Calculated properties

crystal; space group; case; experimental value; theory; remark; E_surf [J/m2]
MoRuSi; F-43m; (110)-oriented surface, 4.1 Å thick film; -; DFT (PBEsol); -; 2.56
CoNiAl2; P21; (001)-oriented surface, 18.3 Å thick film; -; DFT (PBEsol); -; 2.73
TiNiSi4; R-3m; (11-20)-oriented surface, 5.5 Å thick film; -; PET-OMat-S (machine-learned potential); -; 1.45
orthorhombic Co2Si; -; (100)-oriented surface, 4.9 Å thick film; -; PET-OMat-S (machine-learned potential); -; 2.15
vacancy-ordered double perovskite Rb2SnCl6; -; (111)-oriented surface, 11.7 Å thick film; -; PET-OMAD-S (machine-learned potential); -; 0.05
zinc-blende GaAs; F-43m; (110) surface, 10.2 Å film; surface energy 0.76 J/m² ((110) face, fracture surface energy); DFT (PBEsol); doubtful: it includes the strain energy of another functional's geometry; 0.72
TiNbB2; Pmn21; (100) surface, 7.7 Å film; -; DFT (PBE); -; 3.25
L12 NbRu3; Pm-3m; (111)-oriented surface, 4.5 Å thick film; -; DFT (PBE); -; 2.19
MnS; Fm-3m; (001)-oriented surface, 9.9 Å thick film; -; SevenNet-0 (machine-learned potential); not the ground state; 0.35
Na2CdSnSe4; C2/m; (010)-oriented surface, 9.9 Å thick film; -; revPBE; doubtful: it includes the strain energy of another functional's geometry; 0.19
Pb3S2Se; P-3m1; (10-10)-oriented surface, 7.3 Å thick film; -; SevenNet-0 (machine-learned potential); -; 0.28
wurtzite MgSe; P63mc; (10-10) surface, 7.3 Å film; -; PBE+D3(BJ); doubtful: it includes the strain energy of another functional's geometry; 0.57
VO2(R); -; (001)-oriented surface, 5.6 Å thick film; -; vdW-DF; -; 1.08
rutile TiO2; P42/mnm; (100)-oriented surface, 9.3 Å thick film; TiO2 (rutile, P42/mnm): mean surface energy 2.2 J/m² (calorimetry); DFT (PBE); -; 0.58
In3Ga2P3As2; Imm2; (100) surface, 8.3 Å film; -; DFT (PBE); -; 0.52
ordered Al0.5In0.5N; R3m; (11-20)-oriented surface, 9.9 Å thick film; -; DFT (PBEsol); -; 1.53
W3Mo2; C2/m; (100) surface, 19.5 Å film; -; PET-OMat-S (machine-learned potential); -; 3.40
fluorite-type CoSi2; -; (110)-oriented surface, 9.4 Å thick film; -; DFT (PBE); doubtful: it includes the strain energy of another functional's geometry; 1.74
thortveitite-type Sc2Si2O7; -; (110)-oriented surface, 5.1 Å thick film; -; DFT (LDA); doubtful: it includes the strain energy of another functional's geometry; 1.40
Zr3CN2; Immm; (010) surface, 9.2 Å film; -; DFT (PBEsol); -; 1.63
AlB2P2As; Imm2; (010)-oriented surface, 6.9 Å thick film; -; DFT (PBE); doubtful: it includes the strain energy of another functional's geometry; 0.93
GaAlSb2; R3m; (11-20) surface, 4.4 Å film; -; revPBE; doubtful: it includes the strain energy of another functional's geometry; 0.36
Nb4C2PS; P-6m2; (11-20) surface, 5.0 Å film; -; DFT (r2SCAN); doubtful: it includes the strain energy of another functional's geometry; 2.15
VTaC2; R-3m; (11-20) surface, 6.2 Å film; -; PET-MAD-S 1.6 (machine-learned potential); -; 3.46